Task: estimate the rev-vdW-DF2 result for the reaction MoCp2Cl2* → MoCpCl2* + (Cp)* on Mo(110) precovered with 11.4 H per nm² (1.75 nm² cell) (remark: this method missed its lab check on clean surfaces' barriers; any barrier to entering the layer is left out; DFT didn't follow the whole path).
Answer: transition-state energy relative to the gas-phase reactant -1.01 eV

Task: estimate the r2SCAN+rVV10//rev-vdW-DF2 result for the reaction HCOOH* → HCO* + OH* on Ir(211) precovered with 1.6 (Cp) per nm² (1.82 nm² cell) (remark: the same calculation in rev-vdW-DF2 missed its lab check on clean surfaces' barriers; any barrier to entering the layer is left out).
Answer: transition-state energy relative to the gas-phase reactant -0.89 eV

Task: estimate the r2SCAN+rVV10//rev-vdW-DF2 result for the reaction Si$_{2}$Cl$_{6}$* → 2 SiCl$_{3}$* on Si-terminated Mo$_{3}$Si(110) precovered with 17.7 Mo per nm² (surface cell area 1.35 nm²) (remark: the same calculation in rev-vdW-DF2 missed its lab check on clean surfaces' barriers; only an estimate, as no saddle converged; a reactant or product has no intact minimum).
Answer: transition-state energy relative to the gas-phase reactant -1.63 eV

Task: estimate the optB88-vdW//rev-vdW-DF2 result for the reaction Rh(CH2CHCH2)3* → Rh(CH2CHCH2)2* + CH2CHCH2* on Rh(111) precovered with 1.9 CH2CHCH2 per nm² (1.57 nm² cell) (remark: the same calculation in rev-vdW-DF2 missed its lab check on clean surfaces' barriers; the barrier may be far too high, as the path may not begin at the reactant's lowest pose; any barrier to entering the layer is left out; DFT didn't follow the whole path).
Answer: transition-state energy relative to the gas-phase reactant -0.95 eV

Q: What does rev-vdW-DF2 give for the reaction Ru(dmbd)(CO)3* → Ru(CH3C(CH)C(CH2)CH3)(CO)3* + H* on Ru(10-15) precovered with 11.8 H per nm² (1.69 nm² cell, dmbd: 2,3-dimethylbutadiene) (remark: this method missed its lab check on clean surfaces' barriers)?
A: The transition-state energy relative to the gas-phase reactant is -1.97 eV.

Q: What does optB88-vdW//rev-vdW-DF2 give for the reaction SiCl2* → SiCl* + Cl* on Co/Si-terminated CoSi(100) precovered with 10.2 O per nm² (1.17 nm² cell) (remark: the same calculation in rev-vdW-DF2 missed its lab check on clean surfaces' barriers; the saddle has no imaginary mode on a rigid slab; the surface itself rearranges; counts from the reactant's rearranged layer; may include a further rebuilding of the surface; any barrier to entering the layer is left out; the top lies below the separated reactants or products)?
A: The transition-state energy relative to the gas-phase reactant is -2.28 eV.

Q: What does RPBE//rev-vdW-DF2 give for the AlH(CH$_{3}$)$_{2}$* → Al(CH$_{3}$)$_{2}$* + H* step on a NiAl(110) slab with Al/Ni termination and 2.4 acac per nm² already adsorbed (1.64 nm² cell, acac: acetylacetonate)?
A: The transition-state energy relative to the gas-phase reactant is -0.34 eV.

Task: estimate the RPBE//rev-vdW-DF2 result for the elementary step SiH$_{4}$* → SiH$_{3}$* + H* on the Ni/Si-terminated NiSi(111) surface precovered by 1.9 Me-amd nm⁻² (1.54 nm² cell, Me-amd: N,N'-dimethylacetamidinate) (remark: the search may have missed a lower arrangement of the layer).
Answer: transition-state energy relative to the gas-phase reactant 0.57 eV

Q: What does rev-vdW-DF2 give for the reaction HI* → H* + I* on Si-terminated tetragonal MoSi2(112) precovered with 6.5 I per nm² (1.24 nm² cell) (remark: this method missed its lab check on clean surfaces' barriers; the layer has a lower arrangement that the search missed; the surface itself rearranges)?
A: The transition-state energy relative to the gas-phase reactant is 0.03 eV and the difference in gas-referenced transition-state energy between the covered and clean surfaces (covered − clean) is 0.31 eV.